DFT results

formula, space group, theory, remark, formation energy [eV per atom], experimental value
NiB, "Pnma, orthorhombic", PBEsol, -, -0.30, "NiB (orthorhombic, Cmcm): formation enthalpy = -46.4 kJ/mol (298 K)"
TaZr3S8, "R-3m, rhombohedral", r2SCAN+D3(BJ), -, -1.70, -
monoclinic Cu2SiS3, "Cc, monoclinic", r2SCAN, -, -0.56, -
In2BiSbO8, Immm, PBEsol, -, -1.41, -
Ag3Pt5, "Cmmm, orthorhombic", PBEsol, -, 0.04, -
CuNi3Co2, "P-3m1, trigonal", r2SCAN, -, 0.04, -
Co4RbKSe4, "Cmmm, orthorhombic", LDA, doubtful: it includes the strain energy of another functional's geometry, -0.46, -
RbH2SeI, Pmma, PBEsol+D3(BJ), doubtful: it includes the strain energy of another functional's geometry, -0.67, -
Sr2CaPdAl3Ge2, Amm2, MACE-MPA-0 (machine-learned potential), -, -0.55, -
FrAt, "Pm-3m, cubic", r2SCAN, -, -1.76, -
orthorhombic CoLa2O4, -, WC, doubtful: it includes the strain energy of another functional's geometry, -2.77, -
Re2SSeTe2, "P-1, triclinic", r2SCAN, doubtful: it includes the strain energy of another functional's geometry, -0.36, -